First-principles data

Compound & System & Functional & Remark & Result \\
\hline
dication [Ru(C$_6$H$_8$N$_3$O$_2$)(H$_2$O)$_3$]²⁺ in water & octahedral, doublet, ligand bound by 1 amine N, 1 carboxyl O and 1 ring N, protonated at ring N; ligand, in any protonation state: L-histidinate & ωB97M-V/SMD//B3LYP-D4 with 12 explicit outer waters & - & total intrinsic atomic orbital charge on the outer waters 0.47 e \\
vacuum-separated Hf$_{0.5}$Zr$_{0.5}$O$_2$ (100) slab containing 6 cation layers and constructed from the monoclinic structure (space group P21/c) & alternating Hf and Zr planes, 1 O per surface per 27 Å² cell replaced by 2 F each & r2SCAN+rVV10 & not checked against measurements & mean bond length of O bound to 4 cations (at the face with the higher vacuum level) 2.22 Å; mean Bader charge of O bound to 4 cations (at the face with the higher vacuum level) -1.37 e \\